{"formula": "SrAl4Sb2O12", "sg": "I4/m, no. 87", "xc": "DFT-r2SCAN", "rms displacement along one axis at 0 K (Sr) [Å]": 0.049, "rms displacement along one axis at 0 K (Al) [Å]": 0.042, "rms displacement along one axis at 0 K (Sb) [Å]": 0.028, "rms displacement along one axis at 0 K (O) [Å]": 0.050}
{"formula": "Sr6P3N", "sg": "R-3, no. 148", "xc": "r2SCAN+rVV10", "rms displacement along one axis at 0 K (Sr) [Å]": 0.046, "rms displacement along one axis at 0 K (P) [Å]": 0.057, "rms displacement along one axis at 0 K (N) [Å]": 0.067}
{"formula": "ordered SrTe0.25S0.75", "sg": "R-3m, no. 166", "xc": "r2SCAN+rVV10", "rms displacement along one axis at 0 K (Sr) [Å]": 0.043, "rms displacement along one axis at 0 K (Te) [Å]": 0.039, "rms displacement along one axis at 0 K (S) [Å]": 0.054}
{"formula": "Li6Gd(BO3)3", "sg": "P21/c, no. 14", "xc": "DFT-r2SCAN", "rms displacement along one axis at 0 K (Li) [Å]": 0.085, "rms displacement along one axis at 0 K (Gd) [Å]": 0.031, "rms displacement along one axis at 0 K (B) [Å]": 0.054, "rms displacement along one axis at 0 K (O) [Å]": 0.060}